Computed values

With r2SCAN+U, we obtain for Cl6Rb3Sc (R-3m) (non-spin-polarized) a formation energy from the elements of -2.34 eV/atom. Calculations on L12 Co3Pt with DFT-r2SCAN yield a formation energy from the elements of -0.08 eV/atom. Calculations on KBaZn2P2 (P63/mmc) (no spin) with DFT-r2SCAN yield a formation energy from the elements of -0.70 eV/atom. With r2SCAN+rVV10, we obtain for GeO6Sr2W (R3) a formation energy from the elements of -2.56 eV/atom.